First-principles data

r²SCAN run on HfTiB3 [Cmcm] finished: DOS at EF with SOC = 0.35 per eV per atom, E_coh with spin-orbit coupling = 6.79 eV/atom